- Al1 Cd1 La3 S7 [P6_3], neutral S vacancy (site 2 of 3), 24-atom cell: HSE06 theoretical largest spacing between adjacent energy levels near the Fermi level 2.148 eV, theoretical occupied-unoccupied gap 2.148 eV